K2MgSiS4 in I-42m; DFT-r2SCAN; enthalpy of formation: -1.38 eV/atom